DFT results

KLaZr2O6 (space group I-42m) (-1.2% biaxial strain in the (001) plane) was studied in r²SCAN, where its calculated minimum vertical band gap equals 4.357 eV.
When La2O3 (C-form, Ia-3) is measured, the optical gap is 5.6 eV (film, onset of strong absorption, UV absorption edge). Within revPBE, hexagonal La2O3 (space group P-3m1) is found to have a calculated minimum vertical band gap of 4.043 eV.
Mg₄Se₃Te (space group P3m1) was studied in HSE06, where its calculated minimum vertical band gap equals 2.583 eV.
Within HSE06, BiScO3 (space group Pnma) is found to have a calculated minimum vertical band gap of 3.965 eV.
CaFe2O4-type CaCo₂O₄ (-1% uniaxial strain parallel to [100]) was studied in LDA, where its calculated minimum vertical band gap equals 0.197 eV.
Within rev-vdW-DF2, Ge4SSeTe2 (space group Pm) (+2.25% shear strain between [100] and [010]) is found to have a calculated minimum vertical band gap of 0.489 eV.
Within HSE06@PBE, GeBi₂Sb₂Se₇ (space group P3m1) (remark: doubtful: the step to a band edge, which was taken from another method's bands, may not hold here) is found to have a calculated minimum vertical band gap of 0.326 eV.
Within GW (G0W0 from PBE), Sc3InN4 (space group Cmmm) is found to have a calculated minimum vertical band gap of 1.715 eV.